wurtzite BeTe by r2SCAN meta-GGA => density 5.01 g/cc, formation energy with respect to competing phases 6 meV/atom, cohesive energy Ec 3.49 eV atom⁻¹; vs expt.: BeTe (F-43m): cohesive energy 661 kJ/mol, or 3.43 eV per atom (heats of formation); BeTe (zincblende, F-43m): density 5.09 g/cm³ (calculated (X-ray) density)
Ti9Pt7N2 (Pm-3m), (211) surface by r2SCAN meta-GGA => vacuum work function 4.3 eV
tetragonal ZnSiAs2 (No. 112) by r2SCAN meta-GGA => density 4.71 g/cc, formation energy with respect to competing phases 24 meV/atom, cohesive energy Ec 3.23 eV atom⁻¹; vs expt.: ZnSiAs2 (chalcopyrite, I-42d): density 4.7 g/cm³
CdSiN2 (Pna21) by HSE06+D3 => net magnetic moment μ 0.0 μB/atom
L21 ZnNi2Ge by DFT (PBEsol) => ΔEf -0.3 eV atom⁻¹
W3C2O2 (R-3m) by r2SCAN meta-GGA => volume 11 Å3/atom
trigonal lutetium scandium antimonide LuScSb2(10-11) (No. 164) by r2SCAN+rVV10 => surface formation energy 1.2 J/m2
orthorhombic niobium oxide Nb2O5(001) (No. 59) by r2SCAN meta-GGA => surface formation energy 0.7 J/m2
trigonal rubidium lead titanium oxide Rb2Pb2Ti2O7 (No. 164) by r2SCAN meta-GGA => volume 20 Å3/atom
rhombohedral bismuth selenide Bi10Se3 (No. 166) by r2SCAN+rVV10 => volume 33 Å3/atom
Cr2WO6 (Pbcn) by r2SCAN+U => net magnetic moment μ 0.0 μB/atom
rhombohedral indium gallium oxide In3GaO6 (No. 146) by HSE06 hybrid DFT => volume 12 Å3/atom